crystal  symmetry  system  theory  remark  result
TaNb6Zn  Pm-3, No. 200  -  MACE-MPA-0 (machine-learned potential)  -  E_f -0.01 eV/atom
RbAgZnO2  I4mm, No. 107  -  PBEsol  -  average volume per atom 18.2 A^3/atom
CsRbSrSe2O8  R3m, No. 160  -  MS1  doubtful: the cell and its end members may not have kept one structure  formation energy referenced to the R-3m phases of Rb2SrSe2O8 and Cs2SrSe2O8 3.163 meV atom⁻¹
Sr2AuSb  Fm-3m, No. 225  -  PBEsol  -  average volume per atom 29.2 A^3/atom
Zn2PtAg  P4/mmm, No. 123  -  SCAN+rVV10  -  average volume per atom 14.3 A^3/atom
B2Cl3I3  Pm, No. 6  at 3 GPa  r²SCAN+D3(BJ)  -  average volume per atom 27.0 A^3/atom
Ti2MoGa  Fm-3m, No. 225  -  PBEsol  -  C44 78.15 GPa; Hill-averaged Poisson ratio 0.344; longitudinal sound velocity vl (polycrystalline) 5.829 km s⁻¹; transverse wave speed cT in a polycrystalline solid 2.843 km s⁻¹; Debye temperature from elastic constants 383.6 K
α-SnS  -  -2.25% uniaxial strain along [010], other dimensions held  HSE06  -  mean nearest-neighbour (NN) spacing 2.626 Å; distance from sulfur to the closest atom in its first coordination shell 2.626 Å; longest S–neighbour distance in the first coordination sphere 2.630 Å
Sr3PbSe4  P4/mmm, No. 123  -  LDA  -  average volume per atom 28.5 A^3/atom
MgB2SiO6  R-3, No. 148  -  HSE06+BSE  -  binding energy of the lowest zero-momentum exciton 1.150 eV; energy of the lowest optically active exciton 7.199 eV; refractive index at λ = 589 nm from the Bethe–Salpeter equation 1.792
Hf2RhCu3  P4mm  at 8 GPa  PBEsol  without LO-TO splitting  top zone-centre optical mode 223 cm^-1
CdLa2VO6  R-3, No. 148  -  HSE06  -  calculated electronic band gap 2.77 eV
Si2N2O  Cc, No. 9  -  HSE06  -  calculated electronic band gap 6.64 eV
ScIn2N3  P-3m1  -1% biaxial strain in the (0001) plane  SOGGA  -  calculated direct gap Eg,dir 1.231 eV
Sc4Zn3Mg  R-3m, No. 166  -  PBEsol  -  C33 163.6 GPa; C44 33.94 GPa; Hill-averaged Poisson ratio 0.263; longitudinal sound velocity vl (polycrystalline) 5.416 km s⁻¹; transverse wave speed cT in a polycrystalline solid 3.073 km s⁻¹; Debye temperature from elastic constants 381.6 K
TiAl3-type VPd3  -  -  LDA  -  calculated electronic band gap 0.00 eV
Au3TaSe2Te2  Cmm2, No. 35  -  PET-OMAD-S (machine-learned potential)  -  E_f -0.21 eV/atom
rhombohedral Al4C3  R-3m  -1.2% uniaxial strain along [11-20]  HSE06  -  calculated direct gap Eg,dir 2.863 eV
CuMnAs  P4/nmm  -1% biaxial strain in the (001) plane  PBEsol  not the ground state  lowest Γ-point phonon frequency excluding acoustic modes (imaginary reported as negative) 67.16 cm^-1
wurtzite-derived Zn2SbN3  -  -  r²SCAN+D3(BJ)  doubtful: it includes the strain energy of another functional's geometry  E_f 0.00 eV/atom
Ca3MgAsSe2Cl  Immm, No. 71  -  r2SCAN  -  E_f -1.90 eV/atom
TaMo5  C2/m, No. 12  -  PBEsol  -  electrical resistivity at 300 K 5.1 μΩ·cm
MgMoNi2C  P4/mmm, No. 123  on the lattice of MgFeNi2C  r2SCAN  -  calculated electronic band gap 0.00 eV
In4P2BiSb  P3m1, No. 156  -  r2SCAN  -  E_f -0.18 eV/atom
Ga2Al4P3N3  P3m1, No. 156  -  PET-MAD-S 1.6 (machine-learned potential)  -  B0 124 GPa
CsMnSe2  I-4m2, No. 119  -  r2SCAN  -  average volume per atom 30.6 A^3/atom
ZrHfN2  Pmmn, No. 59  -  optB88-vdW  doubtful: it includes the strain energy of another functional's geometry  E_f -2.17 eV/atom
In4Al2NSbAs4  Pm, No. 6  -  r2SCAN  -  mean nearest-neighbour (NN) distance of antimony for a coordination number of 4 2.711 Å; mean nearest-neighbour (NN) distance of arsenic for a coordination number of 4 2.575 Å
ScInN2  P-4m2  +1.5% uniaxial strain along [001]  sX-LDA  -  calculated direct gap Eg,dir 2.416 eV
Y2In2Se5S  Cm, No. 8  -3% uniaxial strain along [001]  rVV10  -  lowest Γ-point phonon frequency excluding acoustic modes (imaginary reported as negative) 26.23 cm^-1
Bi2OSe2  C2/m  -  LDA  doubtful: it includes the strain energy of another functional's geometry  E_f -0.69 eV/atom
In6GaAlP8  R3m, No. 160  -  HSE06  -  calculated electronic band gap 1.45 eV